Calculated properties

Q: What does PET-MAD-S 1.6 (machine-learned potential) give for Cd2HgSSe2(100) surface in #119 (d_slab = 8.5 Å)?
A: The E_surf is 0.3 J m⁻².

Q: What does PET-OMat-S (machine-learned potential) give for Eu2PBr(11-20) surface in #166 (d_slab = 4.2 Å)?
A: The E_surf is 0.6 J m⁻².

Task: estimate the MS0 result for the (110) surface of In2SnS in I-42d (6.6 Å film) (remark: doubtful: it includes the strain energy of another functional's geometry).
Answer: E_surf 0.4 J m⁻²

Task: estimate the r2SCAN result for Ta8Sn(100) surface in #139 (d_slab = 19.6 Å).
Answer: E_surf 3.1 J m⁻²

Q: What does HSE06 give for SrMg2F6(11-20) surface in #162 (d_slab = 10.5 Å) (remark: doubtful: it includes the strain energy of another functional's geometry)?
A: The E_surf is 0.7 J m⁻².

Task: estimate the r2SCAN result for MnFe2Ni(11-20) surface in #187 (d_slab = 3.7 Å) (remark: doubtful).
Answer: E_surf 1.9 J m⁻²

Task: estimate the rev-vdW-DF2 result for Cr3Mn4(101) surface in #139 (d_slab = 8.2 Å) (remark: doubtful: it includes the strain energy of another functional's geometry).
Answer: E_surf 3.5 J m⁻²

Task: estimate the HSE06 result for Ti2VC2(001) surface in #12 (d_slab = 11.0 Å) (remark: doubtful: it includes the strain energy of another functional's geometry).
Answer: E_surf 2.6 J m⁻²

Q: What does HISS give for the (10-10) surface of Ti3Mo3Al2 in R32 (8.1 Å film) (remark: doubtful: it includes the strain energy of another functional's geometry)?
A: The E_surf is 2.5 J m⁻².

Q: What does HSE06 give for the (001) surface of Ti3Nb2C4 in C2/m (6.5 Å film) (remark: doubtful: it includes the strain energy of another functional's geometry)?
A: The E_surf is 2.7 J m⁻².

Task: estimate the r2SCAN result for the (110) surface of CoPtNi3Al3 in P4mm (8.0 Å film).
Answer: E_surf 2.0 J m⁻²

Task: estimate the HSE06 result for the (110) surface of Au4Si in I-42m (8.0 Å film) (remark: doubtful: it includes the strain energy of another functional's geometry).
Answer: E_surf 0.8 J m⁻²